DFT results

[SOGGA11] Mn2FePt2Ni7 (Cmmm), Ni(Mn)^0, calculated in a cell of 24 atoms: mean density of states in a window of roughly ±0.4 eV centred on EF = 1.196 states/eV per atom, spin polarization near the Fermi level = -18.85 %, total magnetization of the cell = 25.87 Bohr magnetons, largest atomic spin magnetic moment = 3.284 Bohr magnetons
[HISS] Y6As2PTe3 (P-1), P(As)^0, calculated in a cell of 36 atoms: mean density of states in a window of roughly ±0.4 eV centred on EF = 0.295 states/eV per atom
[r2SCAN-L] IrPd3Ge2Si2 (Pm), As substituting for Ge (site 2 of 2), 25% As: mean density of states in a window of roughly ±0.4 eV centred on EF = 0.288 states/eV per atom
[SOGGA] CaLa3In12 (P4/mmm), La(i)^0, calculated in a cell of 32 atoms (remark: doubtful: a label or description may not fit the structure that was computed): mean density of states in a window of roughly ±0.4 eV centred on EF = 0.521 states/eV per atom
[optB88-vdW] D011 nickel trialuminide: mean density of states in a window of roughly ±0.4 eV centred on EF = 0.288 states/eV per atom
[TM] Mg4CuGa (I422): mean density of states in a window of roughly ±0.4 eV centred on EF = 0.373 states/eV per atom
[DFT-r2SCAN] Co5NiSe8 (I-4m2), O(i)^0, calculated in a cell of 28 atoms: mean density of states in a window of roughly ±0.4 eV centred on EF = 0.551 states/eV per atom
[DFT-HSE06] MnBiO4 (Cmmm), Cd(Mn), 1 out of 4: mean density of states in a window of roughly ±0.4 eV centred on EF = 0.084 states/eV per atom, spin polarization near the Fermi level = 21.46 %, total magnetization of the cell = 10.41 Bohr magnetons, largest atomic spin magnetic moment = 3.595 Bohr magnetons
[r2SCAN+D3(BJ)] silver bismuth telluride (AgBiTe2) (R-3m), I(Te), 1 out of 14 (remark: doubtful): mean density of states in a window of roughly ±0.4 eV centred on EF = 0.231 states/eV per atom
[DFT-PBEsol] SrNi2Ga9 (P6/mmm), Pb substituting for Ga (2-fold site), 1 in 18: mean density of states in a window of roughly ±0.4 eV centred on EF = 0.376 states/eV per atom
[DFT-r2SCAN] Sr3Ni3Ga4 (R3m), O(i)^0, calculated in a cell of 30 atoms (remark: doubtful: the average over energy may be far from the value at the Fermi level itself, and can even change the other way): mean density of states in a window of roughly ±0.4 eV centred on EF = 0.450 states/eV per atom
[DFT-r2SCAN] shandite-type Pd3Pb2Se2, Sn(Pb) (6-fold site), 1 out of 8: mean density of states in a window of roughly ±0.4 eV centred on EF = 0.350 states/eV per atom
[DFT-HSE06] Sc6CuTe2 (P-62m), I(Te), 1 out of 6: mean density of states in a window of roughly ±0.4 eV centred on EF = 0.690 states/eV per atom
[vdW-DF3-opt1] Au6Cu (P4/mmm): mean density of states in a window of roughly ±0.4 eV centred on EF = 0.271 states/eV per atom
[DFT-HSE06] Ti2Pd (Fmmm): mean density of states in a window of roughly ±0.4 eV centred on EF = 0.504 states/eV per atom
[r2SCAN+rVV10] HfZr2TaSe8 (P2/m), S(Se) (site 3 of 4), 1 out of 16: mean density of states in a window of roughly ±0.4 eV centred on EF = 0.291 states/eV per atom